Computed values

r²SCAN run on interstitial H near the interface of Al2O3 on As-terminated GaAs(001), 4.4 Å into the amorphous Al2O3 from interface 1, the upper As-terminated (001) face of GaAs against Al2O3, bonded to 1 O at charge +1, bonded to 1 Al at charge -1 (remark: one site in one model; shallow levels aren't counted; its depth differs with its charge) finished: charge state stable throughout the band gap of GaAs = -1 e